r²SCAN+rVV10 predicts that the reaction Ti(NMe2)4 → Ti(NMe2)3* + NMe2* (dissociative adsorption) on pristine Ta(110) surface (1.23 nm² supercell) has a net Bader charge of the reacting Ta atom at the saddle point of 0.10 e, a net Bader charge of the reacting Ti atom at the saddle point of 1.65 e and a net Bader charge of the reacting N atom at the saddle point of -1.27 e.